When the (001) surface of Rb2VSe5 (C2) (14.8 Å film) is calculated with MACE-MPA-0 (machine-learned potential) (remark: not the ground state), the surface energy is 0.16 J/m^2. We ran MACE-MPA-0 (machine-learned potential) on the Ni$_2$InSn$_2$(100) surface (Pmmn) (4.4 Å thick film) and found that its surface energy is 0.64 J/m^2. When the CsAlSe$_2$(001) surface (C2/c) (16.6 Å thick film) is calculated with MACE-MPA-0 (machine-learned potential), the surface energy is 0.39 J/m^2. We ran PBEsol on the Pt$_2$Ag$_3$(10-11) surface (R-3m) (7.2 Å thick film) and found that its surface energy is 1.63 J/m^2. We ran PBEsol on the (11-20) surface of La2FeSnO6 (R-3) (11.6 Å film) (remark: not the ground state) and found that its surface energy is 0.61 J/m^2. We ran r2SCAN+D3(BJ) on the (010) surface of Cu4ZnAl (C2/m) (3.5 Å film) and found that its surface energy is 2.03 J/m^2. We ran HISS on a (112̄0)-oriented RbLi₂BiCl₆ surface (R3̄, no. 148) (6.6 Å thick film) (remark: doubtful: it includes the strain energy of another functional's geometry) and found that its surface energy is 0.13 J/m^2. When the Cs$_2$AgRhF$_6$(110) surface (Fm-3m) (9.3 Å thick film) is calculated with r2SCAN+SOC (remark: doubtful: it includes the strain energy of another functional's geometry), the surface energy is 0.44 J/m^2. We ran r2SCAN on the Hf$_6$AlN(11-20) surface (R-3) (8.3 Å thick film) and found that its surface energy is 2.16 J/m^2. We ran HSE06 on the RuPt$_2$Al$_4$(10-11) surface (R-3m) (10.8 Å thick film) (remark: doubtful: it includes the strain energy of another functional's geometry) and found that its surface energy is 1.93 J/m^2. We ran GAM on the Ni$_2$AgCu$_5$(110) surface (Pmm2) (8.3 Å thick film) (remark: doubtful: it includes the strain energy of another functional's geometry) and found that its surface energy is 1.20 J/m^2. We ran MACE-MPA-0 (machine-learned potential) on the (100) surface of AcOBr (P4/nmm) (4.3 Å film) and found that its surface energy is 0.41 J/m^2.